Calculated properties

Formula, Symmetry, System, Theory, Result
PbAl3Te4, P-3m1, -, r2SCAN+rVV10, K 23 GPa; G-modulus 14 GPa; Young's modulus (Y) 34 GPa
ZrSCl, Pmmn, pair: Cl S, "PET-MAD, in a cluster expansion on structures that the potential relaxed and DFT didn't", anti-site defect concentration at T = 1000 K (MLIP-trained CE) 0.0 %; energy of ordering from the cluster expansion of a machine-learned force field 221 meV/atom
Ga3AsP2, I-4m2, -, r²SCAN, effective hole mass mh* along the direction of largest mass 0.414 m0; VB1–VB2 splitting at the VBM 0.00 eV; Nv*K* (electrons) 8.4
CsScS3, P21/c, -, HSE06, calculated E_gap 3.2 eV
Cs12Zr6AsF33, P1, -, r²SCAN, cell volume per atom 21 A^3/atom
LaCuSi, P-6m2, -, "phonons alone in r2SCAN, at 300 K", electronic mean free path ℓ at room temperature calculated with r²SCAN 6.3 nm
Re2O5(OH), Amm2, -, r²SCAN, theoretical density 7.27 g/cm^3; formation energy with respect to competing phases 34 meV/atom; cohesive energy 5.42 eV per atom; electronic density of states at the Fermi level N(EF) 0.31 per eV per atom
LiMg2Ga, Fm-3m, -, "phonons alone in PBEsol, at 300 K", 300 K mean free path of conduction electrons 8.8 nm